Simulation summary

At the r2SCAN meta-GGA level, Mo3Rh5 in Amm2, no. 38 shows a lattice constant a of 4.371 Å, a lattice constant b of 5.453 Å and a lattice constant c of 9.561 Å.
According to EV93, a (10-10)-oriented surface of Sc2S3 in R-3c, no. 167 (t_film = 3.7 Å) has an electron affinity of 3.50 eV.
At the HSE06 hybrid DFT level, CuBSe2 in Pna2_1, no. 33 shows a theoretical band gap of 2.70 eV.
According to r2SCAN meta-GGA, Mg2Al4Ti2SO11 in P1, no. 1 (intermediate pair configuration) (remark: doubtful: the cells may differ in a second way, such as a distortion that only some of them made, so their differences needn't come from the stated change) has an interaction energy of the pair (negative for attraction) of -0.218 eV.
According to rVV10, P2WO8 in P-3m1, no. 164 has an elastic constant C33 of 61.42 GPa, an elastic constant C44 of 54.33 GPa and a Poisson's ratio (Hill average) of 0.201.
According to HSE06 hybrid DFT, Fe5Ir4 in I4/mmm (remark: not the ground state) has a magnetic moment of 1.80 μB/atom.
At the HSE12s level, a P-on-Se substitution (P_Se) in NpOSe in P4/nmm, no. 129 (1 in every 8 substituted) shows a net spin moment of the cell of 23.26 μB and a largest spin moment on one atom of 2.895 μB.
At the DFT (PBEsol) level, the (001) surface of MgRh4Ge6 in I-42m (4.5 Å film) shows a work function of 4.93 eV.
At the r2SCAN+D3(BJ) level, a two-dimensional crystal of PtPd3Se8 in C2/m, no. 12 (2-layer-thick film) shows a work function of 5.09 eV.
At the HSE06 hybrid DFT level, a (010)-oriented surface of Mo2C in Pnnm, no. 58 (t_film = 13.0 Å) (remark: doubtful: it includes the strain energy of another functional's geometry) shows a surface energy of 3.25 J/m2.
At the DFT (PBEsol) level, a (110)-cut slab of Pd2AgGa (thickness ~8 Å, Cd replacing the outermost Ag atoms) shows a theoretical band gap of 0.00 eV.
At the TM level, a (100)-oriented surface of SrHN in Cmcm, no. 63 (t_film = 12.9 Å) shows a surface energy of 0.52 J/m2.